DFT results

We ran r2SCAN+rVV10 on cleavage on the (10-10) plane of ZrS₂ [No. 164] (1T polytype, cut between atomic planes 1.06 Å apart, with S outermost on both sides) and found that its number of broken bonds per unit area is 9.3 per nm² and its longitudinal stiffness coefficient C_nnnn along the plane normal n is 143 GPa.
We ran r2SCAN on cleavage on the (110) plane of AlN [F-43m] (cut between atomic planes 1.54 Å apart, with Al and N outermost on both sides) and found that its number of broken bonds per unit area is 14.8 per nm² and its longitudinal stiffness coefficient C_nnnn along the plane normal n is 435 GPa.
When cleavage on the (10-10) plane of ZnS [No. 186] (wurtzite structure, cut between atomic planes 2.20 Å apart, with Zn and S outermost on both sides) is calculated with r2SCAN, the number of broken bonds per unit area is 8.4 per nm² and the longitudinal stiffness coefficient C_nnnn along the plane normal n is 126 GPa.
We ran r2SCAN on cleavage on the (100) plane of AlP [No. 216] (cut between atomic planes 1.37 Å apart, with Al outermost on one side and P on the other) and found that its number of broken bonds per unit area is 13.3 per nm² and its longitudinal stiffness coefficient C_nnnn along the plane normal n is 138 GPa.